Computed values

O vacancy with added F near the amorphous HfO2/amorphous In2O3 interface, 1.0 Å into the amorphous HfO2 from interface 1 by HSE06 (remark: one site in one model; shallow levels aren't counted) → stable charge across the gap of amorphous In2O3 1 e